Calculated properties

Formula; Case; Method; Remark; Energy of the molecular precursor state relative to the gas-phase molecule plus the empty glass [eV]
porous carbon-doped oxide (SiCOH) with a methyl-to-silicon ratio of 2:3 (Si27C18O45H54 supercell); reaction Si-CH3 + HCl → Si-Cl + CH4 of one molecule with one Si-CH3 bond, site selected as typical, Si–C distance 1.83 Å, first shell of 3 O and 1 C for the attacked Si, 3 H and 1 Si for the leaving C, Si–C–neighbor angles 110°, 110°, 112°; rev-vdW-DF2 on r2SCAN+rVV10 geometries; "not checked against measurements; the glass is a bond-switching model"; -0.36
Si52N56H16 model of Si-rich a-SiN:H with 13% hydrogen content; reaction Si-Si + HF → Si-F + H-Si of one molecule with one Si-Si bond, for a typical Si–Si bond of 2.34 Å, with 3 N and 1 Si neighbors on the attacked atom and 3 N and 1 Si on the leaving atom, whose other bonds make angles of 94°, 101° and 129° with this bond; r2SCAN on r2SCAN+rVV10 geometries; "not checked against measurements; the glass is a bond-switching model"; -0.17